Crystal	Space group	Method	Remark	Formation energy [eV per atom]
ZrNbWAl9	Fmm2	HSE06	-	-0.4
TaRhNi$_{4}$	No. 216	BLYP	-	-0.3
TaNbRu$_{4}$Ir$_{2}$	No. 139	PBEsol	-	-0.4
SnMgSe$_{2}$	No. 186	r2SCAN	doubtful: it includes the strain energy of another functional's geometry	-0.8
CaNiZnSi2	I-4m2	PET-OMat-S (machine-learned potential)	-	-0.5
Cd$_{5}$Hg$_{3}$S$_{8}$	No. 156	r2SCAN	-	-0.6
Al$_{3}$GaS$_{4}$Te$_{2}$	No. 8	SevenNet-0 (machine-learned potential)	-	-0.8
Ag2GaBTe3Se	P1	PBEsol+D3	-	0.0
TiCuPtAl	No. 216	PET-OMat-S (machine-learned potential)	-	-0.7
KMg4Sb3	R-3m	LDA	-	-0.5
Ga2ZnSTeSe2	P1	PET-OMat-S (machine-learned potential)	-	-0.6
double perovskite CaHe$_{2}$ZrF$_{6}$	-	MS2	doubtful: it includes the strain energy of another functional's geometry	-3.0